First-principles data

* monoclinic Cu2CdGeSTe3 in Cm, (010)-oriented surface, 12.7 Å slab: HSE06 hybrid DFT theoretical E_g (direct) 1.252 eV
* HfZrO4 in Pmn21: DFT (PBEsol) threshold energy for strong absorption (10 per micrometer) 4.809 eV, optical reflectivity at a wavelength of 589 nm 19.04 %, 589 nm refractive index 2.548, extinction coefficient at 589 nm 0.000, 193 nm refractive index 3.325, extinction coefficient at 193 nm 1.231
* orthorhombic Ba6Mg2In in Fmmm, neutral Ba vacancy (VBa) (next to 9 Ba, 2 In and 2 Mg), 27 atoms/cell: r²SCAN+SOC near-Fermi-level density of states (DOS, window half-width ≈ 0.4 eV) 1.064 states/eV per atom
* monoclinic BaPt2P3 in P2_1/c, Co on the Pt site (CoPt) (site 1 of 3), 1/8 substitution: BEEF-vdW (remark: doubtful: the moment doesn't fit the electron count, so bands are partly filled on this k-mesh) total spin moment m_s of the cell 0.751 Bohr magnetons, maximum site-projected spin moment 0.601 Bohr magnetons
* rhombohedral CaZn in R-3m: DFT (PBEsol) near-Fermi-level density of states (DOS, window half-width ≈ 0.2 eV) 0.768 states/eV per atom, average electron speed at the Fermi level 4.712 10⁵ m/s
* hexagonal Nb2PdAl3 in P6_3/mmc: r2SCAN meta-GGA unit cell dimension a 5.208 Å, lattice constant c 7.953 Å, calculated density 6.634 g/cm3, mean nearest-neighbor separation 2.619 Å, shortest interatomic distance d_min 2.516 Å
* orthorhombic MoPt2Si3 in Pmc2_1, Ag on the Pt site (AgPt) (10-fold site), 1/8 substitution: PET-MAD-S 1.6 (machine-learned potential) substitution energy 2.10 eV
* monoclinic HfSn2GeO8 in Cm: r²SCANh theoretical maximum gap around the Fermi energy 4.044 eV, theoretical energy gap between occupied and unoccupied states 4.044 eV
* trigonal RhPt4Pd7 in P-3m1, Zn on the Pd site (ZnPd) (site 4 of 4), 3.57% Zn doping: HSE06 hybrid DFT near-Fermi-level density of states (DOS, window half-width ≈ 0.4 eV) 1.132 states/eV per atom
* Cu2InSe2S in Cc, (010) surface, 17.6 Å film: HSE12s vacuum work function 6.17 eV
* FePt2Zn in P4/mmm, Mn substituting for Fe, 1 in 8: DFT (PBEsol) near-Fermi-level density of states (DOS, window half-width ≈ 0.4 eV) 0.523 states/eV per atom, spin polarisation in the vicinity of the Fermi level -34.69 %, total spin moment m_s of the cell 28.19 Bohr magnetons, maximum site-projected spin moment 3.576 Bohr magnetons
* tetragonal YNiSiN in P4/nmm, (100)-oriented surface, 7.2 Å slab: r²SCAN+rVV10 vacuum work function 3.67 eV